Simulation summary

Q: What does AM05 give for substitutional Al on the Pd site (AlPd) in Pd₂B [Pnnm, no. 58] (1 in 16) (remark: doubtful: it includes the strain energy of another functional's geometry)?
A: The substitution energy is 0.76 eV.

Q: What does PET-OMat-S (machine-learned potential) give for a neutral Nb vacancy (VNb) (next to 2 Ge, 2 Nb, 6 Si and 2 Ti) in Ti₄Nb₄Si₅Ge₃ [Pm, no. 6] (32-atom cell, from the pure elements)?
A: The defect formation enthalpy ΔHf is 1.72 eV.

Task: estimate the PBEsol result for neutral antisite Hg on the Se sublattice (HgSe) (next to 4 Hg) in CdHg₅Se₂Te₄ [Cm, no. 8] (36-atom cell).
Answer: mean outward relaxation of the nearest neighbours around the defect 0.189 Å and max. displacement of host atoms 0.506 Å

Task: estimate the PBEsol result for a neutral O vacancy (VO) (site 3 of 3) in Sr₃Ta₂O₇ [I4/mmm, no. 139] (24-atom cell, from the pure elements).
Answer: defect formation enthalpy ΔHf 6.20 eV

Task: estimate the r²SCAN+D3(BJ)-ATM result for substitutional Sn on the As site (SnAs) (site 3 of 3) in Al₆P₂As₃Sb [P3m1, no. 156] (1 in 9).
Answer: substitution energy 2.54 eV

Q: What does HSE06 give for Sn2CdTeS2 [Cmcm]?
A: The near-Fermi-level density of states (DOS, window half-width ≈ 0.4 eV) is 0.053 states/eV per atom.

Task: estimate the HSE06 result for substitutional Hf on the Ta site (HfTa) in TiTa₂W₃ [P4/mmm, no. 123] (1 in 8).
Answer: substitution energy 0.97 eV

Task: estimate the PBEsol result for a (010)-oriented surface of BaCuBiTe₃ [P2₁/m, no. 11] (8.8 Å film).
Answer: ionisation energy 4.45 eV

Q: What does HSE06 give for Cd₂Zn₄S₂TeSe₃ [C2, no. 5]?
A: The theoretical band-gap energy is 1.01 eV.

Q: What does PBEsol give for SrPdP [I4₁md, no. 109]?
A: The formation energy per atom is -1.03 eV/atom.

Task: estimate the r²SCAN+SOC result for substitutional Al on the Mg site (AlMg) in MgTiTa [P4/nmm, no. 129] (5.56% Al).
Answer: near-Fermi-level density of states (DOS, window half-width ≈ 0.4 eV) 0.901 states/eV per atom

Q: What does PBEsol give for a neutral Mn vacancy (VMn) in Ta₂Mn₃Ge [R-3m, no. 166] (24-atom cell, from the pure elements)?
A: The defect formation enthalpy ΔHf is 2.54 eV.

Q: What does PBEsol give for substitutional Li on the Co site (LiCo) (site 1 of 2) in Co₃Se₄O₁₀Cl₂ [C2/m, no. 12] (1 in 6)?
A: The cell spin magnetic moment is 16 μB and the maximum site-projected spin moment is 2.587 μB.

Task: estimate the HSE06 result for LaGaSe₂ [Pmc2₁, no. 26].
Answer: theoretical direct gap Eg,dir 1.604 eV

Task: estimate the PET-OMAD-S (machine-learned potential) result for a neutral Ta vacancy (VTa) (next to 1 Pd and 13 Ta) in Ta₂Pd [P4/nmm, no. 129] (24-atom cell, Ta-rich).
Answer: defect formation enthalpy ΔHf 3.33 eV

Q: What does r²SCAN-L give for a (101) film of CaCoSb₂ (about 8 Å thick (on the ordered crystal's own axes), with Sn for the outermost Sb)?
A: The theoretical band-gap energy is 0.00 eV.

Q: What does HISS give for W substituting for Sc (site 2 of 2) in Sc6As5Te [C2/m] (1 in 18)?
A: The near-Fermi-level density of states (DOS, window half-width ≈ 0.4 eV) is 0.169 states/eV per atom.

Q: What does HSE06 give for a (100)-oriented surface of La₂PdO₂ [I4/mmm, no. 139] (7.9 Å film)?
A: The theoretical band-gap energy is 0.57 eV.

Task: estimate the r²SCAN result for substitutional S on the Br site (SBr) in Y₃O₄Br [Cmcm, no. 63] (1 in 4).
Answer: theoretical largest spacing between adjacent energy levels near the Fermi level 3.907 eV and theoretical HOMO-LUMO energy gap ΔEHL 0.906 eV

Task: estimate the r²SCAN+rVV10+SOC result for a (110)-oriented surface of ZrAu₂Ga [Fm-3m, no. 225] (11.6 Å film).
Answer: near-Fermi-level density of states (DOS, window half-width ≈ 0.2 eV) 0.503 states/eV per atom

Task: estimate the HSE06 result for substitutional Ti on the Pt site (TiPt) (next to 2 Cu and 10 Pt) in Pt₇Cu [Fm-3m, no. 225] (1 in 28).
Answer: near-Fermi-level density of states (DOS, window half-width ≈ 0.4 eV) 0.707 states/eV per atom

Task: estimate the r²SCAN result for a neutral Cu interstitial (Cuᵢ) in CuZnCr₄S₈ [I-4m2, no. 119] (28-atom cell, from the pure elements).
Answer: defect formation enthalpy ΔHf 0.43 eV

Q: What does HSE12 give for the (010) surface of Zn5S2SeTe2 [Cm] (6.0 Å film)?
A: The theoretical direct gap Eg,dir is 3.314 eV.

Q: What does r²SCAN+SOC give for a (11-20)-oriented surface of Sr₂CuO₂Br [R-3m, no. 166] (8.0 Å film)?
A: The electron affinity χ is 1.42 eV.

Q: What does r²SCAN give for a neutral Si interstitial in Ca2TiPt3Si4 [P-4m2] (30-atom cell, from the pure elements)?
A: The defect formation enthalpy ΔHf is 1.86 eV.

Task: estimate the GAM result for neutral antisite vanadium on the Sr sublattice in SrAlVO₅ [C2/c, no. 15] (32-atom cell, from the pure elements) (remark: doubtful: it includes the strain energy of another functional's geometry).
Answer: defect formation enthalpy ΔHf 3.46 eV

Q: What does HSE06+D3 give for cadmium(II) bromide [R-3m, no. 166]?
A: The theoretical direct gap Eg,dir is 4.097 eV.

Q: What does r²SCAN give for Sr₄PdAu₃Zn₄ [Pm, no. 6]?
A: The polycrystalline shear wave velocity is 1.580 km/s and the θD^el is 185.0 K.

Task: estimate the HSE06 result for NiAlCu₃ [Cm, no. 8].
Answer: theoretical band-gap energy 0.00 eV

Q: What does PBEsol give for substitutional Y on the La site (YLa) in Rb₂AcLaSe₄ [P2/m, no. 10] (1 in 4)?
A: The theoretical largest spacing between adjacent energy levels near the Fermi level is 2.191 eV and the theoretical HOMO-LUMO energy gap ΔEHL is 2.191 eV.

Task: estimate the vdW-DF-cx result for a (100)-oriented surface of LaY₂In [I-4m2, no. 119] (9.5 Å film).
Answer: near-Fermi-level density of states (DOS, window half-width ≈ 0.2 eV) 1.427 states/eV per atom

Task: estimate the HSE06 result for SrPbSe₂ [P4/mmm, no. 123].
Answer: cell volume per atom 30.1 Å³ per atom